First-principles data

| Compound | Space group | Case | Functional | Average volume per atom [Å³/atom] |
|---|---|---|---|---|
| AuInSc | No. 189 | - | HSE | 20.4 |
| Co2SbZr | No. 194 | - | AM05 | 15.1 |
| V3Cr3Ge2 | R32 | -1.6% biaxial strain in the (0001) plane | r²SCAN | 12.2 |
| In3GaTeSe3 | Pm | Pm order with 39% unlike pairs | PET-OMAD-S+D3(BJ) (machine-learned potential) | 27.6 |
| Al3AsB4N6 | No. 160 | - | r²SCAN | 9.0 |
| W3VS6Se2 | P3m1 | at 1 GPa | rVV10 | 18.7 |
| Ni5LiP | P4/mmm | +3% uniaxial strain along [110] | PET-OMat-S (machine-learned potential) | 11.4 |
| CrN2Zr | No. 174 | - | PET-OMat-S (machine-learned potential) | 10.9 |